Calculated properties

* [Au(H2O)4]³⁺(aq) + C2H2N3⁻(aq) ⇌ [Au(C2H3N3)(OH)(H2O)2]²⁺(aq) + H2O, ligand, in any protonation state: 1,2,4-triazole: r2SCAN-D4/SMD//B3LYP-D4 with no outer waters (remark: the same calculation in ωB97M-V/SMD missed its lab check; the method's mean absolute error on like measurements is 8.8 log units) log10 of the complex formation constant at 25 °C 48.0
* the aqueous equilibrium [Pb(H2O)6]²⁺ + F⁻ ⇌ [PbF(H2O)3]⁺ + 3 H2O: ωB97M-V/C-PCM//B3LYP-D4 with no outer waters (remark: the same calculation in ωB97M-V/SMD missed its lab check) log10 of the complex formation constant at 25 °C 18.7